{"formula": "hexagonal CrS", "sg": "P6_3/mmc", "case": "+1.2% isotropic strain within the (0001) plane", "xc": "HSE06 hybrid DFT", "calculated band gap [eV]": 0.00}